According to PBEsol on HSE06 geometries, arsenic at the gallium position in GaP (charge -1, spin 1/2, about C3v symmetry, nucleus: P with 3 Ga at 2.33 to 2.35 Å and 1 As at 2.42 Å, 2.42 Å from the atom with the most spin, mean of 3 alike) (remark: a mean over unlike nuclei or directions; the isotropic part lacks core polarization; in a test radical the isotropic part was over 25% off the all-electron value) has an isotropic component of the phosphorus-31 hyperfine tensor of 69.6 MHz and a ³¹P anisotropic hyperfine coupling constant b (A∥ = a + 2b) of 34.1 MHz. At the hybrid DFT (HSE06) level, a complex of nitrogen at the phosphorus position and phosphorus on the indium site in InP (charge +1, spin 1/2, about C3v symmetry, nucleus: P with 4 In at 2.55 to 2.56 Å, 3.71 Å from the atom with the most spin, mean of 3 alike) (remark: this charge is never the stable one; the isotropic part lacks core polarization) shows an isotropic component of the phosphorus-31 hyperfine tensor of 9.97 MHz and a ³¹P anisotropic hyperfine coupling constant b (A∥ = a + 2b) of 9.15 MHz.